First-principles data

stannite-type copper cadmium tin selenide by DFT (r2SCAN) => density of states at the Fermi level 0.004 per eV per atom
platinum boride (Pt6B) [#15] by DFT (r2SCAN) => density of states at the Fermi level 0.96 per eV per atom
tantalum vanadium boride (TaVB4) [#71] by DFT (r2SCAN) => density of states at the Fermi level 0.25 per eV per atom
yttrium iron carbide (Y3FeC4) [#71] by DFT (r2SCAN) => density of states at the Fermi level 0.28 per eV per atom
zirconium selenide (Zr2Se) [#12] by DFT (r2SCAN) => density of states at the Fermi level 0.78 per eV per atom
SrMg8Zn4 intermetallic [#139] by DFT (r2SCAN) => density of states at the Fermi level 0.34 per eV per atom
platinum indium germanide (Pt3In2Ge) [#63] by DFT (r2SCAN) => density of states at the Fermi level 0.32 per eV per atom
AgCrTaS4 [Imma] by DFT (r2SCAN) => density of states at the Fermi level 0.36 per eV per atom
Lu2Zn17 intermetallic [#194] by DFT (r2SCAN) => density of states at the Fermi level 0.24 per eV per atom
dysprosium ruthenium phosphide (Dy5Ru19P12) [#189] by DFT (r2SCAN) => density of states at the Fermi level 0.42 per eV per atom
AgZn3 intermetallic [#187] by DFT (r2SCAN) => density of states at the Fermi level 0.23 per eV per atom
tellurium [#12] by r2SCAN+rVV10 => density of states at the Fermi level 0.16 per eV per atom